Simulation summary

Calculations on TiGa3 (space group No. 139) with r2SCAN yield an interband ε2 (0.5 eV) of 20, an interband ε2 (0.75 eV) of 23, an interband ε2 (1 eV) of 31, an interband ε2 (1.25 eV) of 26, an interband ε2 (1.5 eV) of 27 and an interband ε2 (2 eV) of 29. With r2SCAN shifted to the HSE06 gap, we obtain for Ac5As2O10Cl (space group No. 12) an onset of direct absorption at 1 per μm of 4.81 eV, a calculated onset above band gap of 0.12 eV, an onset of direct absorption at 10 per μm of 5.26 eV, a direct absorption at 589 nm of 0.00 per μm and an efficiency of an ideal solar cell 0.5 μm thick by direct absorption of 0.0 %. With r2SCAN, we obtain for K2In2B2P4O16(OH)2 (space group No. 2) a r2SCAN gap without the coupling of 5.12 eV. Calculations on Y2MnPdO6 (space group No. 14) with r2SCAN+U yield a bulk modulus of 187 GPa.